DFT results

formula; space group; case; method; remark; result
gaseous Ta(NH2)⁺; -; cation of: amidotantalum; ωB97M-V//ωB97X-D3(BJ); a ground state's spin is unsure; spin multiplicity of the ground state 4
H-free amorphous silicon oxycarbide with 9 at.% C (Si42C10O64 model); -; reaction Si-O + HCl → Si-Cl + H-O of one molecule with one Si-O bond, for one 1.65 Å Si–O bond selected for low transition-state energy, attacked Si coordinated by 3 O and 1 C, leaving O by 2 Si, Si–O–Si angle 92°; PBE0-D3(BJ) on r2SCAN+rVV10 geometries; "the glass is a bond-switching model; the highest of 2 saddles"; calculated Eg(Γ) at the transition state 6.70 eV
a 4-atom Cu cluster on Si(100)-(2×1), with one Cl on each dimer atom; -; unreacted with the surface; r2SCAN+rVV10; "this method missed its lab check; an atom lies within the surface; rests on an intact structure that is metastable against reacting with the surface; the flat form isn't level"; energy of the heaped or upright form less the flat-lying form -0.10 eV
AlCpCl2 adsorbed on Al/Ir-terminated IrAl(110); -; -; r2SCAN+rVV10//rev-vdW-DF2; the same calculation in rev-vdW-DF2 missed its lab check; "Ead (negative = bound) -3.56 eV; energy of formation from Al(s), CH4(g), HCl(g) and H2(g) 0.66 eV"
a-InGaZnO4 (cooling rate 270 K/ps); -; "O atom (bonded to 2 In and 1 Ga; 3.71 Å from the defect) at an O vacancy (charge 0; the missing O was bonded to 2 In and 2 Zn; nearest metals Zn at 1.7 Å, In at 1.9 Å, In at 2.1 Å, Zn at 2.6 Å and Zn at 3.2 Å)"; r²SCAN; "such values missed their lab check; a learned potential made the glass"; "nuclear quadrupole coupling constant C_Q of ¹⁷O 5.39 MHz; asymmetry parameter of the nuclear quadrupole interaction 0.42"
amorphous Si2N2O; -; reaction Si-N + HBr → Si-Br + H-N of one molecule with one Si-N bond, at the bond with the lowest transition state found; rev-vdW-DF2 on r2SCAN+rVV10 geometries; "barely checked against measurements; a learned potential made the glass; probably about 0.2 eV too low, to judge by coupled cluster on molecules; the molecule may have easier ways to react; the attacked bond doesn't fully break"; barrier to reaction from the molecule's energetically most favourable state beside the bond 0.20 eV
alpha-Al2O3; R-3c; Si on Al's site next to a vacancy of Al, charge +1, spin 3/2, about C3 symmetry, nucleus: O with 4 Al at 1.85 to 2.03 Å, 2.74 Å from the atom with the most spin, mean of 3 alike; r2SCAN on HSE06 geometries; "the ground state is unsure; in a test radical the isotropic part was over 25% off the all-electron value"; "Fermi contact hyperfine coupling a_iso of ¹⁷O -1.21 MHz; ¹⁷O anisotropic hfi parameter (A∥ − a)/2 -1.51 MHz"
gas-phase reaction CuCp → Cu + Cp; -; -; ωB97M-V//PBE0-D3(BJ); not checked against measurements; "BDE at 298 K 235.2 kJ/mol; Gibbs free energy of reaction at 298 K and 1 bar 191 kJ/mol; Gibbs free energy of reaction at 500 K and 1 bar 161 kJ/mol; Gibbs free energy of reaction at 700 K and 1 bar 132 kJ/mol"